Calculated properties

| Formula | Case | Theory | Lowest of the three vibrational frequencies of P (host atoms fixed) [1/cm] | Second lowest of the three P normal-mode frequencies in a rigid host [1/cm] | P vibrational frequency (highest of three modes, frozen lattice) [1/cm] |
|---|---|---|---|---|---|
| interstitial P atom beneath the Pd(111) surface | 1.7 P atoms/nm², most stable site up to 2.15 Å deep | rev-vdW-DF2 | 355 | 359 | 430 |